Task: estimate the DFT (r2SCAN) result for Bi$_{2}$AgF$_{8}$ (C2/m).
Answer: d$_{NN}$(Ag–F) 2.20 angstrom and d$_{NN}$(Bi–F) 2.31 angstrom

Task: estimate the DFT (r2SCAN) result for Ir$_{3}$Fe$_{2}$Cr (Cmmm).
Answer: average net Bader charge per Cr atom 1.01 e, average net Bader charge per Fe atom 0.72 e and average net Bader charge per Ir atom -0.82 e

Q: What does DFT (r2SCAN) give for Au$_{3}$Pt$_{2}$Pd$_{3}$ (Immm)?
A: The unscreened plasma frequency is 5.43 eV, the v$_{F}$,rms is 4.21 ×10⁵ m/s, the λ × ρ$_{0}$ is 9.07 ×10⁻¹⁶ Ω m², the ħω_p,min is 4.99 eV, the maximum plasma frequency is 5.68 eV and the ρλ product along the best axis is 8.58 ×10⁻¹⁶ Ω m².

Q: What does DFT (r2SCAN) give for Zn$_{2}$AuLaGe (Imm2)?
A: The Ge quadrupolar coupling constant C$_{Q}$ (absolute value) is 20.3 MHz and the frequency of the uppermost Ge NQR line is 3.33 MHz.

Q: What does DFT (r2SCAN) give for GaPt$_{6}$Ba$_{2}$Si (R$\bar{3}$m)?
A: The wavelength of the reflectance dip is 520 nm and the reflectance at the dip minimum is 48 %.

Task: estimate the DFT (r2SCAN) result for CuSc6Se5 (C2/m).
Answer: optical absorption per unit volume of a small spherical particle in water between 400 and 700 nm 24 μm²/μm³ and optical absorption per unit volume of a small spherical particle in water between 700 and 1350 nm 9.7 μm²/μm³

Task: estimate the DFT (r2SCAN) result for Hf3Cu4Si4 (Immm).
Answer: DOS at E$_{F}$ 0.40 per eV per atom

Q: What does hybrid DFT (HSE06) give for EuRbGeS$_{4}$ (P2$_{1}$)?
A: The computed bandgap is 0.8 eV.